Calculated properties

When CdZn6O7 [Imm2] (+2.4% biaxial strain in the (010) plane, other dimensions held) is calculated with DFT-PBEsol, the mean distance to the nearest neighbour is 2.015 Å, the shortest distance from O to its first shell of neighbours is 1.990 Å and the longest distance from O to its first shell of neighbours is 2.210 Å.
When MgCd2MnS4 [Pm] (+5.4% shear strain between [100] and [001]) is calculated with DFT-PBEsol, the mean distance to the nearest neighbour is 2.434 Å, the shortest distance from Cd to its first shell of neighbours is 2.507 Å and the longest distance from Cd to its first shell of neighbours is 2.527 Å.
We ran DFT-PBE on MgNi2AgGe2 [Pmn21] (shear strain of +1.12% between the [100] and [010] directions) and found that its mean distance to the nearest neighbour is 2.514 Å, its shortest distance from Ag to its first shell of neighbours is 2.766 Å and its longest distance from Ag to its first shell of neighbours is 3.526 Å.
We ran DFT-r2SCAN on PbTiO2S [P4/mmm] (on the lattice of CaTiO2S) and found that its mean distance to the nearest neighbour is 2.202 Å and its mean distance from the Pb site to its 4 nearest neighbours is 2.738 Å.
We ran DFT-r2SCAN on NaAg7O4 [R-3m] (lattice parameters set to CuAg7O4 values) and found that its mean distance to the nearest neighbour is 2.049 Å and its mean distance from the Na site to its 2 nearest neighbours is 2.097 Å.
We ran DFT-PBE on GeSi2N4 [P21/m] (+1% uniaxial strain along [001], other dimensions held) and found that its mean distance to the nearest neighbour is 1.763 Å, its shortest distance from N to its first shell of neighbours is 1.745 Å and its longest distance from N to its first shell of neighbours is 1.870 Å.
When cubic BaZrO3 [Pm-3m] is calculated with DFT-PBEsol, the mean distance to the nearest neighbour is 2.264 Å, the lattice constant a is 4.182 Å and the mean distance from the Zr site to its 6 nearest neighbours is 2.091 Å. Experimentally, it has a = 4.193 Å (cubic perovskite).
When CdZnTe2 [R3m] (uniaxial [11-20] strain of +2%, laterally clamped) is calculated with DFT-PBE, the mean distance to the nearest neighbour is 2.736 Å, the shortest distance from Te to its first shell of neighbours is 2.684 Å and the longest distance from Te to its first shell of neighbours is 2.867 Å.
We ran DFT-PBE on YBiAl2O6 [R32] (lattice parameters set to LaBiAl2O6 values) and found that its mean distance to the nearest neighbour is 2.021 Å and its mean distance from the Y site to its 12 nearest neighbours is 2.710 Å.
We ran DFT-PBE on copper indium oxide [R3m] (lattice parameters set to CuGaO2 values) and found that its mean distance to the nearest neighbour is 2.005 Å and its mean distance from the In site to its 4 nearest neighbours is 2.097 Å.
When an atomically thin sheet of tungsten ditelluride (under an in-plane biaxial strain of -0.8%) is calculated with DFT-PBEsol, the mean distance to the nearest neighbour is 2.729 Å, the height between the outermost atoms is 4.187 Å, the shortest distance from W to its first shell of neighbours is 2.695 Å and the longest distance from W to its first shell of neighbours is 2.802 Å.
When NaCl-type silver chloride (uniaxial [110] strain of +1.5%, laterally clamped) is calculated with DFT-PBEsol, the mean distance to the nearest neighbour is 2.723 Å, the shortest distance from Cl to its first shell of neighbours is 2.723 Å and the longest distance from Cl to its first shell of neighbours is 2.743 Å.